Calculated properties

evGW@r2SCAN predicts that CoRh3P4S4 [R3] has a computed minimum vertical band gap of 2.329 eV.
DD-r2SCANH+SOC gives C4H7I2NSe2 [Cc] (on the lattice of C4H7I2NS2) a computed minimum vertical band gap of 3.699 eV.
DFT (PBEsol) gives tetragonal GaMoHf4 [P4/mcc] a B0 of 132 GPa.
r2SCAN+D3(BJ) predicts that trigonal Hf2SSe3 [P3m1] (-3% biaxial strain parallel to (0001)) has a length of lattice vector a of 3.602 Å, a unit cell dimension c of 12.39 Å, a ρ of 7.468 g/cm3, a nearest-neighbor distance averaged over all atoms of 2.596 Å, a shortest S–X distance (X in the first shell) of 2.518 Å and a longest S–X distance (X = first-shell neighbor) of 2.518 Å.
SG4 gives tetragonal Sn4SSe2Te [P4/mmm] a B0 of 55 GPa.
DFT (PBEsol) gives monoclinic Sr6AsP2At3 [C2/m] (-1% [100] uniaxial strain) an E(ε) − E(0) of 0.557 meV atom⁻¹ and a uniaxial stress (tension positive) of -0.480 GPa.
DFT (r2SCAN) gives orthorhombic TiWSe4 [Cmmm] a heat of formation of -0.62 eV atom⁻¹.
hybrid DFT (HSE06) gives monoclinic LaMgSrBaTe4 [P2/m] a B0 of 41 GPa.
DFT (LDA) gives tetragonal chromium disulfide [I-42d] a density of states within about 0.2 eV of the Fermi energy of 0.554 states/eV per atom, a degree of spin polarisation around EF of 52.36 % and a largest single-site spin moment (m_max) of 1.848 μ_B.
r2SCAN+D3(BJ)-ATM predicts that tetragonal Zr3Se2 [I4/mmm] (external pressure of 1.5 GPa) has a volume of 21.1 Å³ per atom.
hybrid DFT (HSE06) predicts that cubic AlFeRu2 [Fm-3m] (remark: not the ground state) has a density of states within about 0.2 eV of the Fermi energy of 0.545 states/eV per atom, a degree of spin polarisation around EF of 69.07 % and a largest single-site spin moment (m_max) of 3.393 μ_B.
DFT (r2SCAN) gives monoclinic ZrTiO4 [C2/m] (+3% [001] uniaxial strain) (remark: doubtful) an average electron effective mass of 3.53 m0.
GAM gives trigonal Al4Ga2AsP5 [P3m1] a heat of formation of -0.09 eV atom⁻¹.
LC-ωPBE gives Pb4Nb2O9 [P63/m] a computed minimum vertical band gap of 8.682 eV.
PET-OMat-S (machine-learned potential) predicts that orthorhombic PdCd2Ba [Cmcm] has a lowest zone-center optical phonon frequency (negative if imaginary) of 56.26 cm⁻¹.
DFT (r2SCAN) predicts that orthorhombic Al6RuCo5 [Cmmm] has a B0 of 202 GPa.
LAK predicts that monoclinic AlIn2PAs2 [Pm] ([001] axis strained by +2%, remaining dimensions unchanged) has a computed minimum vertical band gap of 1.169 eV.
DFT (r2SCAN) gives cubic IrSrBa2S6 [Fm-3m] a heat of formation of -1.29 eV atom⁻¹.
PET-OMat-S (machine-learned potential) predicts that trigonal In5ScB2N8 [P3m1] has a lowest zone-center optical phonon frequency (negative if imaginary) of -351.8 cm⁻¹.
GFN1-xTB (tight binding) predicts that α-gallium oxide [R-3c] (+2.4% (10-10) biaxial strain, out-of-plane dimension fixed) has an E(ε) − E(0) of 10.04 meV atom⁻¹ and an average in-plane stress (tensile positive) of 5.839 GPa.
DFT (PBEsol) gives ZrTi7N4 [Amm2] (+2.4% uniaxial strain along [100]) a volume of 12.7 Å³ per atom.
HSE12 predicts that trigonal SnHfZrSe6 [P3m1] (lattice parameters set to ZrTiSnSe6 values) has a computed minimum vertical band gap of 1.741 eV.
DFT (PBEsol) predicts that TiPtNiGa [F-43m] has a volume of 13.7 Å³ per atom.
DFT (PBEsol) predicts that hexagonal CuCNSe [P63mc] has a lowest zone-center optical phonon frequency (negative if imaginary) of 23.98 cm⁻¹, an average ε∞ of 5.003, an absorption edge at α = 10 μm⁻¹ of 3.065 eV, a reflectance at 589 nm of 21.11 %, a refractive index at 589 nm of 2.697 and an extinction coefficient κ (λ = 589 nm) of 0.080.
DFT (r2SCAN) gives monoclinic In2CaSiO6 [Cc] (external pressure of 2 GPa) a length of lattice vector a of 10.73 Å, a length of lattice vector b of 9.043 Å, a unit cell dimension c of 5.555 Å, a ρ of 5.103 g/cm3, a nearest-neighbor distance averaged over all atoms of 1.893 Å and a shortest O–X distance (X in the first shell) of 1.614 Å.
hybrid DFT (HSE06) predicts that monoclinic VNb2SiGe5 [C2] has a density of states within about 0.2 eV of the Fermi energy of 0.340 states/eV per atom.
DFT (LDA) predicts that tetragonal NbGeO4 [I-4] has a density of states within about 0.2 eV of the Fermi energy of 0.458 states/eV per atom.
MVS gives MgFePd6 [P4/mmm] (+1% biaxial strain in the (001) plane) a density of states within about 0.2 eV of the Fermi energy of 0.790 states/eV per atom, a degree of spin polarisation around EF of -31.02 % and a largest single-site spin moment (m_max) of 3.482 μ_B.
TM gives rhombohedral bismuth ferrite a computed bandgap energy of 1.20 eV.
hybrid DFT (HSE06) predicts that trigonal Ni3PdPt2 [P3m1] has a computed bandgap energy of 0.00 eV.
DFT (PBEsol) predicts that orthorhombic Ti2Ba3O7 [Imm2] has a volume of 14.0 Å³ per atom.
hybrid DFT (HSE06) gives tetragonal Zn2CoMn [I4/mmm] (external pressure of 6 GPa) a total magnetic moment per atom of 1.29 μB per atom.